r²SCAN predicts that NaAgAl2S2Te2 [C2] (remark: doubtful: the cell and its end members may not have kept one structure) has an energy of mixing from AgAlSTe and NaAlSTe in the I212121 structure of 1.103 meV/atom.